Ni<sub>5</sub>Zn<sub>4</sub>Sn [P4/mmm] by GGA-PBEsol (remark: doubtful: it includes the strain energy of another functional's geometry) -> ΔE<sub>f</sub> -0.19 eV per atom